Calculations on rock-salt ScN (Fm-3m) with AMSET without the carriers' screening of phonons (r2SCAN's bands fitted to HSE06's, with spin-orbit coupling) yield a POP share of the total electron scattering rate at 900 K (pure crystal) of 98 %, a thermoelectric power factor (PF) anisotropy ratio, best/worst axis, with electron doping optimised for the best axis (AMSET, T = 900 K) of 1.0, an AMSET-calculated best-axis power factor (PF) at 900 K, maximized over electron concentration of 24.6 μW/(cm K²), a σ (AMSET, ne = 10¹⁹ cm⁻³, T = 900 K) of 71 S/cm and an electron mobility at n = 10¹⁹ cm⁻³ and 900 K (AMSET) of 44 cm²/Vs. With AMSET without the carriers' screening of phonons (r2SCAN's bands fitted to HSE06's, with spin-orbit coupling), we obtain for ScCuBaS3 (Cmcm) a POP share of the total electron scattering rate at 900 K (pure crystal) of 100 %, a thermoelectric power factor (PF) anisotropy ratio, best/worst axis, with electron doping optimised for the best axis (AMSET, T = 900 K) of 5.8, an AMSET-calculated best-axis power factor (PF) at 900 K, maximized over electron concentration of 9.9 μW/(cm K²), a σ (AMSET, ne = 10¹⁹ cm⁻³, T = 900 K) of 10 S/cm and an electron mobility at n = 10¹⁹ cm⁻³ and 900 K (AMSET) of 6 cm²/Vs. With AMSET without the carriers' screening of phonons (r2SCAN's bands fitted to HSE06's, with spin-orbit coupling), we obtain for GaAuZn2Te4 (I-42m) (temperature: 900, bands: hse06, carriers: electrons, doping: 19) a POP share of the total electron scattering rate at 900 K (pure crystal) of 88 %, an inverse electron lifetime due to polar phonons in the impurity-free crystal at 900 K of 42.2 per ps, a σ (AMSET, ne = 10¹⁹ cm⁻³, T = 900 K) of 297 S/cm and a S (AMSET, ne = 10¹⁹ cm⁻³, T = 900 K) of -168 μV K⁻¹. Calculations on HfCuTlS3 (Pnma) with AMSET without the carriers' screening of phonons (r2SCAN's bands fitted to HSE06's, with spin-orbit coupling) yield a POP share of the total electron scattering rate at 900 K (pure crystal) of 97 %, a thermoelectric power factor (PF) anisotropy ratio, best/worst axis, with electron doping optimised for the best axis (AMSET, T = 900 K) of 18.0, an AMSET-calculated best-axis power factor (PF) at 900 K, maximized over electron concentration of 21.1 μW/(cm K²), a σ (AMSET, ne = 10¹⁹ cm⁻³, T = 900 K) of 5 S/cm and an electron mobility at n = 10¹⁹ cm⁻³ and 900 K (AMSET) of 3 cm²/Vs. Calculations on iron disilicide (FeSi2) (Cmce) with AMSET without the carriers' screening of phonons (r2SCAN's bands fitted to HSE06's, with spin-orbit coupling) yield a POP share of the total electron scattering rate at 900 K (pure crystal) of 88 %, a thermoelectric power factor (PF) anisotropy ratio, best/worst axis, with electron doping optimised for the best axis (AMSET, T = 900 K) of 1.3, an AMSET-calculated best-axis power factor (PF) at 900 K, maximized over electron concentration of 16.3 μW/(cm K²), a σ (AMSET, ne = 10¹⁹ cm⁻³, T = 900 K) of 2 S/cm and an electron mobility at n = 10¹⁹ cm⁻³ and 900 K (AMSET) of 1 cm²/Vs.